Computed values

When one CO molecule in amorphous silicon oxycarbide with 9% C and no H (modelled as Si42C10O64) (at one cell's bottleneck, in a ring of 9 Si and 9 O atoms, centred 2.43 Å from the nearest atom of the undisturbed glass, closest contact C to O 2.55 Å, at the transition state) is calculated with r²SCAN+rVV10 (remark: the glass is a bond-switching model; for the intact gas, which may also react with the glass), the highest harmonic normal-mode frequency of the gas species with the glass network fixed is 2160 cm^-1, the 2nd highest harmonic frequency of the guest (host atoms fixed) is 240 cm^-1, the 3rd highest guest harmonic frequency in the frozen-host approximation is 210 cm^-1, the 4th highest harmonic frequency of the guest (host atoms fixed) is 170 cm^-1 and the 5th highest harmonic frequency of the guest (host atoms fixed) is 140 cm^-1.
When one triplet O2 molecule in hydrogenated amorphous silicon nitride (SiN:H) with 20% H (modelled as Si44N62H26) (at one cell's bottleneck, in a ring of 9 Si and 9 N atoms, centred 1.79 Å from the nearest atom of the undisturbed glass, closest contact O to H 1.99 Å, at the transition state) is calculated with r²SCAN+rVV10 (remark: the glass is a bond-switching model; the search can miss sites where the gas takes an electron or reacts; for the intact gas, which may also react with the glass), the highest harmonic normal-mode frequency of the gas species with the glass network fixed is 1470 cm^-1, the 2nd highest harmonic frequency of the guest (host atoms fixed) is 280 cm^-1, the 3rd highest guest harmonic frequency in the frozen-host approximation is 230 cm^-1, the 4th highest harmonic frequency of the guest (host atoms fixed) is 190 cm^-1 and the 5th highest harmonic frequency of the guest (host atoms fixed) is 140 cm^-1.